Simulation summary

When the Si(Bi) defect (5-fold site) in triclinic BaRhPdBi2 (#2) (1 of 12 replaced) is calculated with r2SCAN meta-GGA, the cell parameter a is 4.915 Å, the b is 4.917 Å, the lattice constant c is 10.44 Å, the ⟨d⟩ from the doped site to its 5 NNs is 2.396 Å and the relative change in volume per atom is -1.933 %. We ran HSE06 hybrid DFT on monoclinic Ta3V3O13 (#8) and found that its cell parameter a is 12.75 Å, its b is 3.817 Å and its lattice constant c is 10.19 Å. When Co substituting for Os (site 1 of 2) in OsSi2 (Cmce) (1 in 16) is calculated with r2SCAN meta-GGA, the cell parameter a is 10.18 Å, the b is 8.086 Å, the lattice constant c is 8.202 Å, the ⟨d⟩ from the doped site to its 8 NNs is 2.401 Å and the relative change in volume per atom is -0.445 %. We ran r2SCAN meta-GGA on the O(N) defect (site 2 of 3) in trigonal Ti8Al2C3N3 (#156) (with 16.7% oxygen) and found that its cell parameter a is 3.025 Å, its lattice constant c is 23.53 Å, its ⟨d⟩ from the doped site to its 6 NNs is 2.218 Å and its relative change in volume per atom is 0.132 %. We ran r2SCAN meta-GGA on the As(O) defect (site 2 of 3) in orthorhombic MgO (#72) (1 of 24 replaced) and found that its cell parameter a is 6.202 Å, its b is 21.61 Å, its lattice constant c is 4.256 Å, its ⟨d⟩ from the doped site to its 5 NNs is 2.388 Å and its relative change in volume per atom is 5.184 %. We ran r2SCAN meta-GGA on Pb substituting for Hf in cotunnite HfO2 (Pnma) (1 in 8) and found that its cell parameter a is 5.569 Å, its b is 3.350 Å, its lattice constant c is 6.507 Å, its ⟨d⟩ from the doped site to its 9 NNs is 2.349 Å and its relative change in volume per atom is 2.115 %. When tetragonal MgTi2Ir2Co2Al (#115) is calculated with r2SCAN meta-GGA, the cell parameter a is 4.262 Å and the lattice constant c is 6.031 Å. We ran r2SCAN meta-GGA on Ga substituting for Al (4-fold site) in In4Al2N5As (Cm) (1 in 6) and found that its cell parameter a is 13.39 Å, its b is 3.442 Å, its lattice constant c is 8.351 Å, its ⟨d⟩ from the doped site to its 4 NNs is 1.992 Å and its relative change in volume per atom is 0.512 %. When the Se(Sb) defect (site 1 of 5) in trigonal InGa5AsSb5 (#156) (1 of 20 replaced) is calculated with r2SCAN meta-GGA, the cell parameter a is 4.337 Å, the lattice constant c is 21.25 Å, the ⟨d⟩ from the doped site to its 4 NNs is 2.649 Å and the relative change in volume per atom is -0.078 %. When hexagonal W3MoS6Te2 (#187) is calculated with rev-vdW-DF2, the cell parameter a is 3.254 Å and the lattice constant c is 25.69 Å. When the Hf(Sc) defect in cubic LaScNi4 (#216) (1 of 4 replaced) is calculated with r2SCAN meta-GGA, the cell parameter a is 7.091 Å, the ⟨d⟩ from the doped site to its 16 NNs is 2.958 Å and the relative change in volume per atom is 0.040 %. We ran DFT (PBEsol) on Zr substituting for Y in Y2AuIn8 (Cmmm) (1 in 6) and found that its cell parameter a is 6.567 Å, its b is 6.578 Å, its lattice constant c is 11.98 Å, its ⟨d⟩ from the doped site to its 13 NNs is 3.243 Å and its relative change in volume per atom is -0.989 %.